Within DFT-HSE06, Zr(i) in ZrSiO4 (space group No. 141) is found to have a (+/0) defect level above the top of the valence band of 5.26 eV, a (+/0) defect level below the bottom of the conduction band of 1.18 eV, a (0/-) defect level above the top of the valence band of 5.94 eV and a (0/-) defect level below the bottom of the conduction band of 0.51 eV. The (001) surface of LiPrO2 (space group P21/c) (ending in O over LiPrO) was studied in DFT-r2SCAN (remark: 4f levels left out), where its unoccupied surface-state position below the conduction band edge equals 0.31 eV and its half the trace of the surface stress tensor (tensile positive) equals 0.3 N/m. Within DFT-HSE06, the (100) surface of β-PtI2 (space group P21/c) (ending in I over Pt, I and I, from the bulk band edges) is found to have a conduction band minimum below the vacuum level of 4.11 eV. Within r²SCAN with HSE06 band edges, substitutional Eu on the Sb site in BaSbO2Cl (space group Cmcm) (in the growth that favours it most) (remark: further charges may be stable) is found to have an E_f(q = 0, EF = E_VBM) of 1.07 eV, an E_f(q = -1, EF = E_VBM) of 3.41 eV and an E_f(q = -2, EF = E_VBM) of 7.48 eV.